DFT results

YPd2Sn (space group Fm-3m), (111) surface / r2SCAN+rVV10 / specific surface energy 1.5 J/m²
tetragonal RuLaGe<sub>3</sub> (110) (space group #107) / DFT-r2SCAN / specific surface energy 1.3 J/m²
La2NH (space group R-3m), (10-14) surface / DFT-r2SCAN / specific surface energy 0.8 J/m²
hexagonal La<sub>2</sub>O<sub>3</sub> (01-12) / DFT-r2SCAN / specific surface energy 1.0 J/m²
orthorhombic PtBa<sub>2</sub> (010) (space group #58) / DFT-PBE / specific surface energy 0.5 J/m²
CsCl-type PdCa (110) (space group #221) / r2SCAN+rVV10 / specific surface energy 0.9 J/m²
BaNiS2 (space group P4/nmm), (110) surface, no spin / DFT-PBE / specific surface energy 0.4 J/m²
tetragonal MgLa<sub>2</sub>Ge<sub>2</sub> (100) (space group #127) / DFT-r2SCAN / specific surface energy 1.1 J/m²